{"compound": "V_O–F complex near the o-Hf0.5Zr0.5O2(100)/a-SiO2 interface", "system": "0.7 Å into the orthorhombic Hf0.5Zr0.5O2 from interface 1", "method": "HSE06", "remark": "one site in one model; a lower state of another sort isn't counted; not checked against measurements", "binding energy (positive if bound) relative to interstitial F 3.5 Å into the orthorhombic Hf0.5Zr0.5O2 (Fermi level at the VBM of orthorhombic Hf0.5Zr0.5O2) [eV]": 2.87, "binding energy (positive if bound) relative to interstitial F 3.5 Å into the orthorhombic Hf0.5Zr0.5O2 (Fermi level at mid-gap of orthorhombic Hf0.5Zr0.5O2) [eV]": 2.87}